With GFN1-xTB (tight binding), we obtain for rhombohedral graphite (carbon) (+2.25% shear strain between [1-100] and [11-20]) an E<sub>strained</sub> − E<sub>unstrained</sub> of 5.624 meV per atom and a shear stress τ of 9.379 GPa.
With AM05, we obtain for cobalt platinum silicide (Co<sub>3</sub>PtSi<sub>8</sub>) (Pm-3m, #221) an enthalpy of formation of -0.6 eV/atom.